Calculated properties

Calculations on a 2D slab of Cl6 Mn1 Ti1 with DFT-PBE yield a largest local spin magnetic moment μ_spin of 4.343 μB.

Calculations on O6 Pb2 Sn1 Ti1 [P4/mmm, #123] with DFT-PBE yield a computed electronic band gap of 2.2 eV.

With MACE-MPA-0 (machine-learned potential), we obtain for Mg2TiHfO6 [R3] (remark: without LO-TO splitting) a top zone-centre optical mode of 669 cm⁻¹.

With hybrid DFT (HSE06), we obtain for Al4 S1 Se3 [P3m1, #156] (keeping the Ga4Se3S lattice) a computed electronic band gap of 1.7 eV.

Calculations on O6 Pb2 Ru1 Zr1 [P4/mmm, #123] with AM05 yield a density of states within about 0.2 eV of the Fermi energy of 0.432 states/eV per atom and a near-E_F spin polarization of 5.51 %.

Calculations on yttrium orthoscandate [P63/mmc, #194] with DFT (r2SCAN) yield a volume per atom of 14 Å³/atom.

Calculations on Pb1 S1 Se1 Zn1 [P3m1, #156] with vdW-DF2 yield a computed minimum direct band gap of 0.344 eV.

With DFT-PBE, we obtain for a 2D slab of Cl4 Hg1 Zn1 an ionization potential of 7.4 eV.

With DFT-PBEsol, we obtain for AgCrSeTe [R3m] (+3% biaxial strain in the (0001) plane, other dimensions held) (remark: doubtful) a strain energy of 15.16 meV atom⁻¹.

Calculations on a 2D slab of Sc2 Se4 Zn1 with DFT-PBEsol yield an electron affinity of 4.4 eV.

With MACE-MPA-0 (machine-learned potential), we obtain for Ba1 O6 Pb1 S1 [F-43m, #216] a volume per atom of 17 Å³/atom.

With DFT (r2SCAN), we obtain for Mn3 Pd1 [P-6m2, #187] (remark: doubtful: it includes the strain energy of another functional's geometry) a formation energy of 0.3 eV atom⁻¹.

With HSE06+D4, we obtain for Mg1 O8 Zn7 [Pm, #6] ([010] axis strained uniaxially by +1.6%) a computed minimum direct band gap of 2.639 eV.

With DFT-PBEsol, we obtain for Li1 Mn1 Se1 Te1 [Cm, #8] ([100] axis strained uniaxially by +1.5%) a maximum first-shell Se–neighbour separation r_max of 2.523 Å and an average lateral strain of -0.560 %.

Calculations on NbMnGe [P-62m] with vdW-DF-cx yield a computed electronic band gap of 0.0 eV.

Calculations on InGaPSb [Pmm2] (-2.4% biaxial strain in the (001) plane) with PW91 (remark: without LO-TO splitting) yield a top zone-centre optical mode of 304 cm⁻¹.

With Stillinger-Weber (force field), we obtain for HgZnS2 [P63mc] a K_0 of 87 GPa.

Calculations on Co3 Fe4 Pt1 [Cmmm, #65] ([010] axis strained uniaxially by -2%) with DFT-PBE yield a volume per atom of 12 Å³/atom.

Calculations on Ba1 O12 Sb4 Sr1 [P2/m, #10] (-2.25% isotropic strain within the (001) plane) with MACE-MPA-0 (machine-learned potential) yield a volume per atom of 15 Å³/atom.

With DFT (r2SCAN), we obtain for In1 N6 Sc5 [P2/m, #10] (+1.6% isotropic strain within the (001) plane) a harmonic mean of the directional hole effective masses of 0.477 m_e, a strain energy of 8.771 meV atom⁻¹ and a direction-averaged in-plane stress σ_ip (positive for tension) of 7.376 GPa.

With MACE-MPA-0+D3(BJ) (machine-learned potential), we obtain for Cd1 S2 Zn1 [P3m1, #156] (+1.5% isotropic strain within the (11-20) plane) a strain energy of 3.235 meV atom⁻¹ and a direction-averaged in-plane stress σ_ip (positive for tension) of 1.561 GPa.

Calculations on Al1 Hf1 N3 Ru3 [P-6m2, #187] (keeping the HfTi3AlN3 lattice) with DFT-PBEsol yield a computed electronic band gap of 0.0 eV.

With r2SCAN+D3(BJ), we obtain for Ga2S2Te [I41md] (+3.6% biaxial strain in the (001) plane, other dimensions held) a harmonic mean of the directional hole effective masses of 1.909 m_e, a strain energy of 14.95 meV atom⁻¹ and a direction-averaged in-plane stress σ_ip (positive for tension) of 2.616 GPa.

With PW91, we obtain for Au1 C2 Ga1 Mn6 [P4/mmm, #123] (+1% isotropic strain within the (100) plane) a D(E_F) of 0.652 states/eV per atom, a near-E_F spin polarization of -40.58 % and a largest local spin magnetic moment μ_spin of 3.136 μB.